compound, case, method, remark, result
gas-phase ligand-exchange reaction In(CH3)3 + BCl3 → In(CH3)2Cl + BCl2CH3, -, PBE0-D3(BJ)//ωB97X-D3(BJ), not checked against measurements, molar reaction enthalpy ΔrH at T = 298 K -104.6 kJ mol⁻¹
gas-phase reaction SiH2Br2 + HF → SiH2FBr + HBr, -, CCSD(T)//PBE0-D3(BJ), -, ΔH(298 K) of reaction -47.7 kJ mol⁻¹
the gas-phase reaction AlMe2Et → AlHMe2 + C2H4, -, CCSD(T)//PBE0-D3(BJ), not checked against measurements, ΔH(298 K) of reaction 115.0 kJ mol⁻¹
SiCl4 + CH3OH → SiCl3OCH3 + HCl (gas-phase protonolysis), -, CCSD(T)//ωB97X-D3(BJ), -, molar reaction enthalpy ΔrH at T = 298 K -33.7 kJ mol⁻¹
gas-phase reaction WOBr2 → WOBr + Br, -, r2SCAN+rVV10//PBE0-D3(BJ), not checked against measurements; a ground state's spin is unsure, enthalpy change for the reaction at 298 K 397.3 kJ mol⁻¹
gas-phase reaction WO2I → WO2 + I, -, ωB97M-V//PBE0-D3(BJ), not checked against measurements; spin-contaminated, enthalpy change for the reaction at 298 K 318.3 kJ mol⁻¹
gas-phase reaction HfCp2Cl2 + H2O → HfCpCl2(OH) + CpH, -, CCSD(T)//PBE0-D3(BJ), not checked against measurements, ΔH(298 K) of reaction 8.9 kJ mol⁻¹
gas-phase reaction ZrCl3 → ZrCl2 + Cl, -, CCSD(T)//PBE0-D3(BJ), not checked against measurements; a ground state's spin is unsure, enthalpy change for the reaction at 298 K 510.2 kJ mol⁻¹
the gas-phase protolysis Rh(acac)(cod) + N2H4 → Rh(NH2NH)(cod) + Hacac, "Hacac: acetylacetone (enol), acac: acetylacetonate, cod: 1,5-cyclooctadiene", PBE0-D3(BJ)//ωB97X-D3(BJ), the same calculation in ωB97M-V missed its lab check on transition metals' reaction enthalpies, molar reaction enthalpy ΔrH at T = 298 K 92.0 kJ mol⁻¹
gas-phase reaction WOBr3 → WBr3 + O, -, ωB97M(2)//PBE0-D3(BJ), not checked against measurements, enthalpy change for the reaction at 298 K 697.4 kJ mol⁻¹
gas-phase reaction Sn(NEt2)4 + NH3 → Sn(NH2)(NEt2)3 + HNEt2, -, ωB97M-V//PBE0-D3(BJ), not checked against measurements, ΔH(298 K) of reaction -2.4 kJ mol⁻¹; G(products) − G(reactants) at 298 K and 1 bar -19 kJ mol⁻¹; G(products) − G(reactants) at 500 K and 1 bar -30 kJ mol⁻¹; G(products) − G(reactants) at 700 K and 1 bar -42 kJ mol⁻¹
gas-phase reaction CoHF → Co + HF, -, CCSD(T)//PBE0-D3(BJ), not checked against measurements, ΔH(298 K) of reaction 146.4 kJ mol⁻¹
gas-phase reaction Al(C2H5)2(dmap) → Al(dmap) + CH3CH2CH2CH3, dmap: 1-dimethylamino-2-propoxide, ωB97M-V//PBE0-D3(BJ), not checked against measurements, enthalpy change for the reaction at 298 K 130.8 kJ mol⁻¹
gas-phase reaction Ti(C5Me5)(OiPr)3 → Ti(C5Me5)(OH)(OiPr)2 + propene, -, ωB97M-V//PBE0-D3(BJ), not checked against measurements, ΔH(298 K) of reaction 74.9 kJ mol⁻¹; G(products) − G(reactants) at 298 K and 1 bar 20 kJ mol⁻¹; G(products) − G(reactants) at 500 K and 1 bar -21 kJ mol⁻¹; G(products) − G(reactants) at 700 K and 1 bar -62 kJ mol⁻¹
the gas-phase reaction GaMe2(O2CH) → GaHMe2 + CO2, -, r2SCAN-D4//PBE0-D3(BJ), not checked against measurements, ΔH(298 K) of reaction 112.8 kJ mol⁻¹
gas-phase abstraction pathway from AlH(CH3)2 + OH to Al(CH3)2 + H2O, -, PW6B95-D3(BJ)//ωB97X-D3(BJ), -, molar reaction enthalpy ΔrH at T = 298 K -136.3 kJ mol⁻¹
gas-phase NH3 activation by Co(CH2CHCH2)(CO)2 through oxidative addition to yield CoH(CH2CHCH2)(NH2)(CO)2, -, ωB97M-V//ωB97X-D3(BJ), "this method missed its lab check on transition metals' reaction enthalpies; a species has a lower, rearranged form", "molar reaction enthalpy ΔrH at T = 298 K 114.2 kJ mol⁻¹; reaction Gibbs free energy (T = 100 °C, p = 1 bar) 171.9 kJ mol⁻¹; reaction Gibbs free energy (T = 200 °C, p = 1 bar) 187.1 kJ mol⁻¹; reaction Gibbs free energy (T = 300 °C, p = 1 bar) 202.0 kJ mol⁻¹; reaction Gibbs free energy (T = 400 °C, p = 1 bar) 216.7 kJ mol⁻¹"
gas-phase ligand-exchange reaction TaCl5 + Al(CH3)3 → Ta(CH3)Cl4 + Al(CH3)2Cl, -, PBE0-D3(BJ)//ωB97X-D3(BJ), not checked against measurements, molar reaction enthalpy ΔrH at T = 298 K -42.2 kJ mol⁻¹
the gas-phase ligand exchange WF6 + AlH3 → WHF5 + AlH2F, -, PBE0-D3(BJ)//ωB97X-D3(BJ), not checked against measurements, molar reaction enthalpy ΔrH at T = 298 K -13.3 kJ mol⁻¹
the gas-phase reaction Sn(NEtMe)2 → SnH(NEtMe) + MeN=CHMe, -, CCSD(T)//PBE0-D3(BJ), not checked against measurements, ΔH(298 K) of reaction 109.6 kJ mol⁻¹
the gas-phase ligand exchange Ti(CH3)Cl3 + AlH3 → TiHCl3 + AlH2(CH3), -, PBE0-D3(BJ)//ωB97X-D3(BJ), not checked against measurements, molar reaction enthalpy ΔrH at T = 298 K 17.9 kJ mol⁻¹
gas-phase reaction CpH → Cp + H, -, RPBE//PBE0-D3(BJ), -, enthalpy change for the reaction at 298 K 319.5 kJ mol⁻¹
the gas-phase reaction HfCp2Cl2 + H2O → HfCp2Cl(OH) + HCl, -, ωB97M(2)//PBE0-D3(BJ), not checked against measurements, ΔH(298 K) of reaction 46.8 kJ mol⁻¹
gas-phase ligand-exchange reaction SiH2Cl2 + Zn(C2H5)2 → SiH2ClCH2CH3 + Zn(C2H5)Cl, -, r2SCAN-D4//ωB97X-D3(BJ), not checked against measurements, molar reaction enthalpy ΔrH at T = 298 K -82.0 kJ mol⁻¹
the gas-phase reaction PH2(NMe2) → PH + HNMe2, -, r2SCAN-D4//PBE0-D3(BJ), not checked against measurements, ΔH(298 K) of reaction 201.1 kJ mol⁻¹
gas-phase reaction Sc(MeCp)3 + H2O → Sc(MeCp)2(OH) + MeCpH, -, CCSD(T)//PBE0-D3(BJ), not checked against measurements, ΔH(298 K) of reaction -40.9 kJ mol⁻¹
gas-phase reaction Cu(dmap)2 + HF → CuF(dmap) + Hdmap, dmap: 1-dimethylamino-2-propoxo, PBE0-D3(BJ), not checked against measurements, "ΔH(298 K) of reaction 43.9 kJ mol⁻¹; reaction entropy change at 298 K, 1 bar 74 J/(mol K)"
the gas-phase reaction Al(CH3CH(CH2)CH3)2(dmap) → Al(CH3CH(CH2)CH3)2 + dmap, dmap: 1-dimethylamino-2-propoxide, r2SCAN-D4//PBE0-D3(BJ), not checked against measurements, enthalpy change for the reaction at 298 K 528.4 kJ mol⁻¹
gas-phase reaction AlH2(CH3) → AlH(CH2) + H2, -, optB88-vdW//PBE0-D3(BJ), not checked against measurements, enthalpy change for the reaction at 298 K 252.0 kJ mol⁻¹
gas-phase reaction HCl + Si(OH)3(Si(OH)3) → SiH(OH)3 + SiCl(OH)3, "second reactant: a molecular model of an oxygen vacancy, which is an Si-Si bond; surface modeled: silica", PBE0-D3(BJ)//ωB97X-D3(BJ), not checked against measurements, molar reaction enthalpy ΔrH at T = 298 K -112.5 kJ mol⁻¹
gas-phase reaction HiPr-amd → CH3CH(CH3)NHC(CH3)NH + CH3CHCH2, "HiPr-amd: N,N'-diisopropylacetamidine", PBE0-D3(BJ), not checked against measurements, enthalpy change for the reaction at 298 K 82.9 kJ mol⁻¹; ΔS at 298 K and 1 bar 182 J/(mol K)
the gas-phase reaction HCHO → HCO + H, -, ωB97M-V//PBE0-D3(BJ), not checked against measurements, enthalpy change for the reaction at 298 K 366.3 kJ mol⁻¹